Calculated properties

ZnS in P3m1, -2.4% biaxial strain in the (11-20) plane; HSE; computed energy band gap 3.4 eV [experiment: unstrained ZnS (β, F-43m): band gap 3.66 eV]